First-principles data

[LAK on r2SCAN geometries] a-InGaZnO₄ at a low density of 5.24 g/cm³, In atom (bonded to 6 O; 3.96 Å from the defect) at interstitial H (charge -1; as a hydroxyl; nearest metals Ga at 2.5 Å, In at 2.6 Å, In at 2.9 Å, Ga at 2.9 Å and In at 3.0 Å) (remark: such values missed their lab check, which had only other elements; a learned potential made the glass; metals trap two of the electrons, and in HSE06 such forms are almost never as stable as charge +1; includes a lasting rearrangement of the glass): nuclear quadrupole interaction constant C_Q(¹¹⁵In) = 142 MHz